the reaction Al(CH3CH(CH2)CH3)F2* → Al(CH3CH(CH2)CH3)F* + F* on Al/Ni-terminated NiAl(110) by harmonic transition-state theory on optB88-vdW//rev-vdW-DF2 (remark: the same calculation in rev-vdW-DF2 missed its lab check on barriers; no saddle was found on the path) => log10 of the forward rate constant in s⁻¹ (200 °C) 6.0, log10 of the forward rate constant in s⁻¹ (300 °C) 7.5, log10 of the forward rate constant in s⁻¹ (400 °C) 8.5, log10 of the backward rate constant in s⁻¹ (300 °C, per site at unit coverages) 13.1, log10 of the reaction probability per collision from the gas (300 °C) 0.0
dissociation step H₂(a) → 2 H(a) over Mo(110) with a Cp ligand density of 1.7 nm⁻², surface cell area 1.75 nm² by harmonic transition-state theory on r²SCAN+rVV10//rev-vdW-DF2 (remark: the same calculation in rev-vdW-DF2 missed its lab check on clean surfaces' barriers) => log10 of the forward rate constant in s⁻¹ (200 °C) 12.8, log10 of the forward rate constant in s⁻¹ (300 °C) 12.9, log10 of the forward rate constant in s⁻¹ (400 °C) 12.9, log10 of the backward rate constant in s⁻¹ (300 °C, per site at unit coverages) 4.0, log10 of the reaction probability per collision from the gas (300 °C, if the layer doesn't block it) 0.0
the reaction Ru(acac)3* → Ru(acac)2* + acac* on Ru(10-11), acac: acetylacetonate by harmonic transition-state theory on optB88-vdW//rev-vdW-DF2 (remark: the same calculation in rev-vdW-DF2 missed its lab check on barriers; close to its periodic image, so may depend on the cell's size) => log10 of the forward rate constant in s⁻¹ (200 °C) 8.5, log10 of the forward rate constant in s⁻¹ (300 °C) 9.3, log10 of the forward rate constant in s⁻¹ (400 °C) 9.9
step in which adsorbed Al(C₂H₅)₂ and adsorbed IrCl(CO)₃ react to give adsorbed Al(C₂H₅)₂Cl and adsorbed Ir(CO)₃ on Al/Ir-terminated IrAl(110) by harmonic transition-state theory on rev-vdW-DF2 (remark: this method missed its lab check on barriers; only an estimate, as no saddle converged) => log10 of the forward rate constant in s⁻¹ (200 °C, per site at unit coverages) 13.0, log10 of the forward rate constant in s⁻¹ (300 °C, per site at unit coverages) 13.1, log10 of the forward rate constant in s⁻¹ (400 °C, per site at unit coverages) 13.1, log10 of the backward rate constant in s⁻¹ (300 °C, per site at unit coverages) 5.6
the reaction cyclo[CCCHCHCCHCHCH]* → CCHCHCHCCHCHC* on Rh(111) by harmonic transition-state theory on r²SCAN+rVV10//rev-vdW-DF2 (remark: the same calculation in rev-vdW-DF2 missed its lab check on barriers; the slab's lower magnetic state isn't used) => log10 of the forward rate constant in s⁻¹ (200 °C) 3.2, log10 of the forward rate constant in s⁻¹ (300 °C) 4.9, log10 of the forward rate constant in s⁻¹ (400 °C) 6.2, log10 of the backward rate constant in s⁻¹ (300 °C) -1.6
CH₃C(C)CH₃(ads) → CH₃C(C)CH₂(ads) + H(ads) on Al-terminated γ-TiAl(110) by harmonic transition-state theory on optB88-vdW//rev-vdW-DF2 (remark: the same calculation in rev-vdW-DF2 missed its lab check on barriers) => log10 of the forward rate constant in s⁻¹ (200 °C) 2.4, log10 of the forward rate constant in s⁻¹ (300 °C) 4.2, log10 of the forward rate constant in s⁻¹ (400 °C) 5.5, log10 of the backward rate constant in s⁻¹ (300 °C, per site at unit coverages) 2.4
the reaction AlH(dmap)* → AlH* + dmap* on Al-terminated θ-CuAl2(001), dmap: 1-dimethylamino-2-propoxide by harmonic transition-state theory on optB88-vdW//rev-vdW-DF2 (remark: the same calculation in rev-vdW-DF2 missed its lab check on barriers; DFT didn't follow the whole path) => log10 of the forward rate constant in s⁻¹ (200 °C) 0.8, log10 of the forward rate constant in s⁻¹ (300 °C) 2.9, log10 of the forward rate constant in s⁻¹ (400 °C) 4.4, log10 of the backward rate constant in s⁻¹ (300 °C, per site at unit coverages) 3.7
reaction Ti(cyclo[CCHCHCHCH])(Cp)* → Ti(Cp)* + cyclo[CCHCHCHCH]* on Si-terminated TiSi(210) (axes b < c < a) by harmonic transition-state theory on rev-vdW-DF2 (remark: this method missed its lab check on barriers) => log10 of the forward rate constant in s⁻¹ (200 °C) 8.2, log10 of the forward rate constant in s⁻¹ (300 °C) 9.0, log10 of the forward rate constant in s⁻¹ (400 °C) 9.5, log10 of the backward rate constant in s⁻¹ (300 °C, per site at unit coverages) 10.0
CNH(ads) → NH(ads) + C(ads) on Al-terminated Al₃Ti(110) by harmonic transition-state theory on rev-vdW-DF2 (remark: this method missed its lab check on barriers) => log10 of the forward rate constant in s⁻¹ (200 °C) 7.9, log10 of the forward rate constant in s⁻¹ (300 °C) 8.8, log10 of the forward rate constant in s⁻¹ (400 °C) 9.4, log10 of the backward rate constant in s⁻¹ (300 °C, per site at unit coverages) 0.9
CHCCHCHC(ads) → CCHCHC(ads) + CH(ads) on W(110) by harmonic transition-state theory on optB88-vdW//rev-vdW-DF2 (remark: the same calculation in rev-vdW-DF2 missed its lab check on barriers) => log10 of the forward rate constant in s⁻¹ (200 °C) 4.0, log10 of the forward rate constant in s⁻¹ (300 °C) 5.7, log10 of the forward rate constant in s⁻¹ (400 °C) 6.9, log10 of the backward rate constant in s⁻¹ (300 °C, per site at unit coverages) 1.7
MoO(NH₂)Cl* decomposition to MoO(NH₂)* + Cl* over Mo/N-terminated β-Mo₂N(001) by harmonic transition-state theory on optB88-vdW//rev-vdW-DF2 (remark: the same calculation in rev-vdW-DF2 missed its lab check on barriers) => log10 of the forward rate constant in s⁻¹ (200 °C) 12.4, log10 of the forward rate constant in s⁻¹ (300 °C) 12.5, log10 of the forward rate constant in s⁻¹ (400 °C) 12.5, log10 of the backward rate constant in s⁻¹ (300 °C, per site at unit coverages) 10.0
*CHC → *C2 + *H on t-MoSi₂(112) (tetragonal phase, Si-terminated) by harmonic transition-state theory on r²SCAN+rVV10//rev-vdW-DF2 (remark: the same calculation in rev-vdW-DF2 missed its lab check on barriers) => log10 of the forward rate constant in s⁻¹ (200 °C) -9.3, log10 of the forward rate constant in s⁻¹ (300 °C) -5.3, log10 of the forward rate constant in s⁻¹ (400 °C) -2.5, log10 of the backward rate constant in s⁻¹ (300 °C, per site at unit coverages) 3.1
dissociation of adsorbed SiClI₂ into SiI₂* and Cl* on Si-terminated TaSi₂(101̄2) by harmonic transition-state theory on r²SCAN+rVV10//rev-vdW-DF2 (remark: the same calculation in rev-vdW-DF2 missed its lab check on barriers) => log10 of the forward rate constant in s⁻¹ (200 °C) 8.7, log10 of the forward rate constant in s⁻¹ (300 °C) 9.4, log10 of the forward rate constant in s⁻¹ (400 °C) 9.9, log10 of the backward rate constant in s⁻¹ (300 °C, per site at unit coverages) 6.9
decomposition step of surface-bound cyclic C(CH₂CH₃)CH₂CH₂CH₂CH₂ to cyclic C(CH₂CH₃)CH₂CH₂CH₂CH plus adsorbed H on Ir(211) by harmonic transition-state theory on optB88-vdW//rev-vdW-DF2 (remark: the same calculation in rev-vdW-DF2 missed its lab check on barriers) => log10 of the forward rate constant in s⁻¹ (200 °C) 12.9, log10 of the forward rate constant in s⁻¹ (300 °C) 12.9, log10 of the forward rate constant in s⁻¹ (400 °C) 12.9, log10 of the backward rate constant in s⁻¹ (300 °C, per site at unit coverages) 3.9
the reaction SiF3N(CH3)2* → SiF2N(CH3)2* + F* on Si-terminated C54-TiSi2(111) by harmonic transition-state theory on rev-vdW-DF2 (remark: this method missed its lab check on barriers; the saddle is mainly another motion than the bond's breaking) => log10 of the forward rate constant in s⁻¹ (200 °C) 3.4, log10 of the forward rate constant in s⁻¹ (300 °C) 4.8, log10 of the forward rate constant in s⁻¹ (400 °C) 5.7, log10 of the backward rate constant in s⁻¹ (300 °C, per site at unit coverages) 2.4, log10 of the reaction probability per collision from the gas (300 °C) -8.1
fragmentation of BHN(C(CH₃)(NCH(CH₃)₂))(CH(CH₃)₂) adsorbed on Cu(111) into the surface species BH and N,N'-diisopropylacetamidinate, iPr-amd: N,N'-diisopropylacetamidinate by harmonic transition-state theory on r²SCAN+rVV10//rev-vdW-DF2 (remark: the same calculation in rev-vdW-DF2 missed its lab check on barriers) => log10 of the forward rate constant in s⁻¹ (200 °C) -0.7, log10 of the forward rate constant in s⁻¹ (300 °C) 1.6, log10 of the forward rate constant in s⁻¹ (400 °C) 3.3, log10 of the backward rate constant in s⁻¹ (300 °C, per site at unit coverages) 8.6
the reaction SiHOH* → SiOH* + H* on Si-terminated Mo3Si(110) by harmonic transition-state theory on RPBE//rev-vdW-DF2 => log10 of the forward rate constant in s⁻¹ (200 °C) 9.6, log10 of the forward rate constant in s⁻¹ (300 °C) 10.3, log10 of the forward rate constant in s⁻¹ (400 °C) 10.8
the reaction SiIN(C(CH3)(NCH3))(CH3)* → SiN(C(CH3)(NCH3))(CH3)* + I* on Si-terminated CoSi2(111) by harmonic transition-state theory on optB88-vdW//rev-vdW-DF2 (remark: the same calculation in rev-vdW-DF2 missed its lab check on barriers) => log10 of the forward rate constant in s⁻¹ (200 °C) 4.8, log10 of the forward rate constant in s⁻¹ (300 °C) 6.3, log10 of the forward rate constant in s⁻¹ (400 °C) 7.3, log10 of the backward rate constant in s⁻¹ (300 °C, per site at unit coverages) 4.0
HCO(ads) → CO(ads) + H(ads) on Si-terminated IrSi(011) (axes b < a < c) by harmonic transition-state theory on optB88-vdW//rev-vdW-DF2 (remark: the same calculation in rev-vdW-DF2 missed its lab check on barriers) => log10 of the forward rate constant in s⁻¹ (200 °C) 4.5, log10 of the forward rate constant in s⁻¹ (300 °C) 6.1, log10 of the forward rate constant in s⁻¹ (400 °C) 7.3, log10 of the backward rate constant in s⁻¹ (300 °C, per site at unit coverages) 3.8
the reaction BH* → B* + H* on Ni(111) by harmonic transition-state theory on rev-vdW-DF2 (remark: this method missed its lab check on barriers) => log10 of the forward rate constant in s⁻¹ (200 °C) 5.9, log10 of the forward rate constant in s⁻¹ (300 °C) 7.3, log10 of the forward rate constant in s⁻¹ (400 °C) 8.2, log10 of the backward rate constant in s⁻¹ (300 °C, per site at unit coverages) 10.4